DFT results

When interstitial-type N defect near the boundary of a SiO<sub>2</sub> layer on Si<sub>3</sub>N<sub>4</sub> (site in a-SiO<sub>2</sub> at 1.7 Å from interface no. 1, coordinated by 3 Si in the +1 state and by 2 Si in the -3 state) is calculated with HSE06 hybrid DFT (remark: one site in one model; includes a wider rearrangement of the stack; the defect moves or rebonds away from this site; not converged with the cell's size; its depth differs with its charge; this method missed its lab check; includes rebonding), the configuration coordinate displacement ΔQ for the -1/-3 transition is 12.9 amu^½ Å.
We ran HSE06 hybrid DFT on a near-interfacial As vacancy in the HfO<sub>2</sub>/InAs(001) heterostructure (In-terminated substrate) (d = 1.9 Å from interface 1 on the InAs side, upper InAs (001) face with cation termination contacting HfO<sub>2</sub>, 4×In coordination) (remark: one site in one model; one charge is only metastable; includes a wider rearrangement of the stack; not converged with the cell's size; this method missed its lab check; includes rebonding) and found that its configuration coordinate displacement ΔQ for the +1/-1 transition is 19.3 amu^½ Å.
When a defect pair of antisite As on the Ga sublattice and the H interstitial (As<sub>Ga</sub>–H<sub>i</sub>) in cubic GaAs (total spin moment of 1 μB in the 0 charge state and 0 μB in the -1 charge state) is calculated with DD-r2SCAN (remark: one charge is never the lowest (negative U)), the configuration coordinate displacement ΔQ for the 0/-1 transition is 1.35 amu^½ Å and the max. atomic displacement, 0/-1 is 0.05 Å.
When Si incorporated on the Al sublattice (SiAl) in alpha-Al<sub>2</sub>O<sub>3</sub> (total spin moment of 1 μB in the -2 charge state and 0 μB in the -3 charge state) is calculated with HISS, the configuration coordinate displacement ΔQ for the -2/-3 transition is 5.41 amu^½ Å and the max. atomic displacement, -2/-3 is 0.79 Å.
We ran HSE06 hybrid DFT on interstitial Si near the interface of HfO2/SiO2 on Si(001) (2.5 Å into the amorphous HfO2 from interface 2, the first interface of SiO2 with HfO2, bonded to 1 Hf + 3 O at charge +2, bonded to 1 Hf + 3 O at charge 0) (remark: one site in one model; a metastable level; not converged with the cell's size; this method missed its lab check; includes rebonding) and found that its configuration coordinate displacement ΔQ for the +1/0 transition is 14.8 amu^½ Å.
We ran DD-r2SCAN on a defect pair of C incorporated on the O sublattice and the Cu interstitial (C<sub>O</sub>–Cu<sub>i</sub>) in α-quartz SiO<sub>2</sub> (#154) (total spin moment of 2 μB in the +1 charge state and 1 μB in the 0 charge state) (remark: the spin is unsure) and found that its configuration coordinate displacement ΔQ for the +1/0 transition is 9.48 amu^½ Å and its max. atomic displacement, +1/0 is 1.11 Å.
When a defect pair of N incorporated on the O sublattice and the H interstitial (N<sub>O</sub>–H<sub>i</sub>) in zincite (ZnO) (total magnetic moment 1 μB for q = +1 and 0 μB for q = 0, metastable configuration at q = +1) is calculated with DD-r2SCAN, the configuration coordinate displacement ΔQ for the +1/0 transition is 6.50 amu^½ Å and the max. atomic displacement, +1/0 is 1.03 Å.
When O_i near the interfaces of the Hf<sub>0.5</sub>Zr<sub>0.5</sub>O<sub>2</sub>/SiO<sub>2</sub>/Si(001) stack (1.9 Å into the amorphous Hf0.5Zr0.5O2 from interface 3, the second interface of SiO2 with Hf0.5Zr0.5O2, bonded to 1 Hf + 1 O + 1 Zr at charge 0, bonded to 1 Hf + 1 Zr at charge -2) is calculated with HSE06 hybrid DFT (remark: one site in one model; one charge is only metastable; includes a wider rearrangement of the stack; the defect moves or rebonds away from this site; not converged with the cell's size; its depth differs with its charge; this method missed its lab check; includes rebonding), the configuration coordinate displacement ΔQ for the 0/-2 transition is 18.6 amu^½ Å.
When a defect pair of Sc incorporated on the Hf sublattice and the H interstitial (Sc<sub>Hf</sub>–H<sub>i</sub>) in ordered Hf<sub>0.5</sub>Zr<sub>0.5</sub>O<sub>2</sub> (#7) (total spin moment of 1 μB in the -1 charge state and 0 μB in the -2 charge state) is calculated with HISS (remark: one charge is never the lowest (negative U)), the configuration coordinate displacement ΔQ for the -1/-2 transition is 5.65 amu^½ Å and the max. atomic displacement, -1/-2 is 0.72 Å.
When Tc incorporated on the Ti sublattice (TcTi) in rutile (TiO<sub>2</sub>) (total spin moment of 1 μB in the +2 charge state and 2 μB in the +1 charge state) is calculated with r2SCAN meta-GGA (remark: depends on the cell's size), the configuration coordinate displacement ΔQ for the +2/+1 transition is 2.02 amu^½ Å and the max. atomic displacement, +2/+1 is 0.10 Å.
When an O interstitial near where Al<sub>2</sub>SiO<sub>5</sub> meets the (0001) face of GaN (d = 1.3 Å into a-Al<sub>2</sub>SiO<sub>5</sub> from interface 2 (GaN N face (000-1) / Al<sub>2</sub>SiO<sub>5</sub>), 2×Al + 1×Si in the +2 state, 3×Al in the -2 state) is calculated with HSE06 hybrid DFT (remark: one site in one model; a metastable level; the defect moves or rebonds away from this site; its depth differs with its charge; this method missed its lab check; includes rebonding), the configuration coordinate displacement ΔQ for the 0/-1 transition is 18.6 amu^½ Å.
We ran DD-r2SCAN on a defect pair of a C self-interstitial and the H interstitial (C<sub>i</sub>–H<sub>i</sub>) in cubic diamond (C) (total spin moment of 1 μB in the 0 charge state and 0 μB in the -1 charge state) and found that its configuration coordinate displacement ΔQ for the 0/-1 transition is 0.25 amu^½ Å and its max. atomic displacement, 0/-1 is 0.02 Å.